Computed values

Fe2NiCl8 in C2/m, #12 by r2SCAN+U -> net spin moment 0.00 μ_B/atom
Ir4YLa in F-43m, #216 by r²SCAN -> net spin moment 0.00 μ_B/atom
molybdenum oxytrichloride in P-421m, #113 by r2SCAN+rVV10 -> net spin moment 0.00 μ_B/atom
Ca5Ga2As6 in Pbam by r²SCAN -> net spin moment 0.00 μ_B/atom
Co6Mn3Ge2As in I4/mmm, #139 by r²SCAN -> net spin moment 1.33 μ_B/atom
Mn4As2Te in R-3m, #166 by r2SCAN+rVV10 -> net spin moment 0.00 μ_B/atom
ScPtCd in Cmcm by r²SCAN -> net spin moment 0.00 μ_B/atom
Tl5Lu3 in Cmcm, #63 by r²SCAN -> net spin moment 0.00 μ_B/atom
Mn2LiKO5 in P1, #1 by r2SCAN+U (remark: the magnetic order is undecided) -> net spin moment 0.67 μ_B/atom
AgLaSI2 in R-3m, #166 by r2SCAN+rVV10 -> net spin moment 0.00 μ_B/atom
Ir5WP in P4/mmm, #123 by r²SCAN -> net spin moment 0.00 μ_B/atom
ZnRh3 in Pm-3n, #223 by r²SCAN -> net spin moment 0.52 μ_B/atom
ZnCsCl3 in Pnma, #62 by r2SCAN+rVV10 -> net spin moment 0.00 μ_B/atom
Ba2YBSe5 in P-1 by r2SCAN+rVV10 -> net spin moment 0.00 μ_B/atom
lead iodide in Fd-3m, #227 by r2SCAN+rVV10 -> net spin moment 0.00 μ_B/atom
Cr2LiF6 in P321, #150 by r2SCAN+U -> net spin moment 0.56 μ_B/atom
Eu2CsBr4Cl in I4/mcm, #140 by r2SCAN+rVV10 (remark: the magnetic order is undecided) -> net spin moment 1.75 μ_B/atom
PdNi4Y in F-43m, #216 by r²SCAN -> net spin moment 0.32 μ_B/atom
ThCr2Si2-type Pd2SrSb2 in I4/mmm, #139 by r2SCAN+rVV10 -> net spin moment 0.00 μ_B/atom
Zn4CdS5 in I-4, #82 by PBE -> net spin moment 0.00 μ_B/atom
SrPtO3 in R-3 by r²SCAN -> net spin moment 0.00 μ_B/atom
PbVO3 in I41md by r2SCAN+rVV10 -> net spin moment 0.10 μ_B/atom
TlFeCl3F in Pm by HSE06 -> net spin moment 0.00 μ_B/atom
GaPtTi in P63/mmc, #194 by r2SCAN+rVV10 -> net spin moment 0.00 μ_B/atom
Ga2IrZr in Cmcm, #63 by r²SCAN -> net spin moment 0.00 μ_B/atom
Zn3RbSb3 in Fmmm, #69 by r²SCAN -> net spin moment 0.00 μ_B/atom
CoRbO2 in R-3m, #166 by PBE -> net spin moment 0.00 μ_B/atom
Pt2FeMn in I4/mmm, #139 by r2SCAN+rVV10 -> net spin moment 0.13 μ_B/atom
BaSb in C2/m by r2SCAN+rVV10 -> net spin moment 0.00 μ_B/atom
CdLi2SiO4 in I-42m, #121 by r²SCAN -> net spin moment 0.00 μ_B/atom
PdMnK2I6 in P21/c, #14 by r2SCAN+rVV10 -> net spin moment 0.00 μ_B/atom
Bi2MnO6 in P-31m by r2SCAN+rVV10 -> net spin moment 0.00 μ_B/atom